Calculated properties

CuCd₂ScTe₄ in I4̄2m by GAM -> hole conductivity effective mass (directional harmonic mean) 1.694 mₑ, Hill shear modulus 12.12 GPa, aggregate Young's modulus Y (VRH) 32.21 GPa, c11 42.72 GPa, c12 25.74 GPa
CsLaS₂ in R3̄m, (112̄0) plane strained biaxially by +1.6% by r²SCAN -> hole conductivity effective mass (directional harmonic mean) 0.876 mₑ, strain energy per atom 3.927 meV atom⁻¹, mean in-plane stress (negative in compression) 1.215 GPa
C5RuSe5 in C2/c by DFT-LDA -> hole conductivity effective mass (directional harmonic mean) 1.057 mₑ
RbIBr₆ in R3̄m by r²SCAN -> hole conductivity effective mass (directional harmonic mean) 0.165 mₑ, median energy of optical transitions 1.426 eV